Within r2SCAN, Sn$_{2}$Au$_{6}$Ba (No. 123) is found to have a DOS at the Fermi level of 0.26 per eV per atom.